Computed values

Task: estimate the DFT-PBEsol result for ScIn3O6 in R3, no. 146 (remark: doubtful).
Answer: hole mass (harmonic mean over directions) 2.019 m_e

Task: estimate the DFT-PBEsol result for Zn2HfSnO6 in R3 (remark: doubtful).
Answer: hole mass (harmonic mean over directions) 3.930 m_e

Task: estimate the DFT-PBE result for MgZnSn2O6 in R3.
Answer: hole mass (harmonic mean over directions) 2.174 m_e

Q: What does DFT-PBEsol give for a sheet of Hf2ZrS5Se?
A: The hole mass (harmonic mean over directions) is 0.227 m_e.

Task: estimate the DFT (r2SCAN) result for pyrargyrite (Ag3SbS3) in R3c (at 2 GPa).
Answer: hole mass (harmonic mean over directions) 0.437 m_e

Q: What does DFT-PBEsol give for AlInO3 in R3c, no. 161 (+1.6% biaxial strain in (0001), no Poisson relaxation) (remark: doubtful)?
A: The hole mass (harmonic mean over directions) is 3.436 m_e.

Q: What does DFT-PBE give for SnGeSeTe in R3m, no. 160?
A: The hole mass (harmonic mean over directions) is 0.168 m_e, the shear modulus (Hill average) is 20.94 GPa, the Young's modulus (Hill average) is 51.58 GPa, the elastic constant C11 is 78.47 GPa and the elastic constant C12 is 19.71 GPa.

Q: What does DFT-PBE give for AlPO4 tridymite in P63mc, no. 186 (ε_biax = +2.4% in the (0001) plane) (remark: doubtful)?
A: The hole mass (harmonic mean over directions) is 1.826 m_e and the energy relative to the unstrained cell is 13.04 meV/atom.

Q: What does rSCAN give for YCl3 in P63/m (at 1 GPa) (remark: doubtful)?
A: The hole mass (harmonic mean over directions) is 2.064 m_e.

Task: estimate the PBE+D3(BJ) result for SnMgO2 in Pm, no. 6 (under 16 GPa pressure).
Answer: hole mass (harmonic mean over directions) 3.175 m_e

Task: estimate the DFT (r2SCAN) result for an atomically thin sheet of PtZrTiS6.
Answer: hole mass (harmonic mean over directions) 0.460 m_e

Task: estimate the optB88-vdW result for Li5AgO2S in P4/mmm, no. 123 (+1.5% strain along the [100] axis, no transverse cell relaxation) (remark: doubtful).
Answer: hole mass (harmonic mean over directions) 1.189 m_e

Q: What does DFT (LDA) give for ScBi2SbTe6 in R3m (-1.2% biaxial strain in the (0001) plane)?
A: The hole mass (harmonic mean over directions) is 0.119 m_e.

Q: What does WC give for half-Heusler TaFeSb in F-43m (-0.5% biaxial strain in the (001) plane)?
A: The hole mass (harmonic mean over directions) is 0.946 m_e, the energy relative to the unstrained cell is 1.183 meV/atom and the mean in-plane stress, positive in tension is -1.998 GPa.

Q: What does r²SCAN+rVV10 give for alpha-quartz SiO2 (ε_biax = -0.5% in the (0001) plane) (remark: doubtful)?
A: The hole mass (harmonic mean over directions) is 3.382 m_e.

Q: What does RPBE give for KCuO in I4/mmm, no. 139 (remark: doubtful)?
A: The hole mass (harmonic mean over directions) is 4.629 m_e.

Task: estimate the DFT-PBE result for cubic perovskite KZnF3 (-2.25% strain along the [001] axis, no transverse cell relaxation) (remark: doubtful).
Answer: hole mass (harmonic mean over directions) 1.132 m_e

Q: What does DFT-PBEsol give for GeZn2O3 in P3m1, no. 156?
A: The hole mass (harmonic mean over directions) is 2.364 m_e.

Task: estimate the DFT-PBEsol result for ZnAl2O4 spinel in Fd-3m, no. 227 (+2.4% biaxial strain in (001), no Poisson relaxation) (remark: doubtful).
Answer: hole mass (harmonic mean over directions) 0.854 m_e

Q: What does mBJ+SOC give for K2Sn2Se5 in C2/c, no. 15?
A: The hole mass (harmonic mean over directions) is 1.207 m_e.

Task: estimate the DFT-PBEsol result for ScTlMo2O8 in P-3m1, no. 164 (+2.4% [0001] uniaxial strain) (remark: doubtful).
Answer: hole mass (harmonic mean over directions) 1.686 m_e

Q: What does RPBE give for ScAlO3 in R3c?
A: The hole mass (harmonic mean over directions) is 1.143 m_e.

Task: estimate the DFT-PBE result for Ba2ZrTiO6 in P4/mmm (-3% biaxial strain in the (001) plane).
Answer: hole mass (harmonic mean over directions) 1.133 m_e

Task: estimate the optB88-vdW result for SnHfO3 in R-3, no. 148 (ε_biax = -1.5% in the (0001) plane).
Answer: hole mass (harmonic mean over directions) 0.585 m_e, energy relative to the unstrained cell 5.035 meV/atom and mean in-plane stress, positive in tension -3.092 GPa